Computed values

## reduced-density amorphous InGaZnO4 (ρ = 5.24 g cm⁻³), O atom (bonded to 2 In and 1 Ga at 1.81 to 2.10 Å), no defects, quench #5
HSE06 on r2SCAN geometries results
remark: such values missed their lab check; a learned potential made the glass; the sign means little, as η is near 1
¹⁷O quadrupolar coupling constant C_Q: 4.32 MHz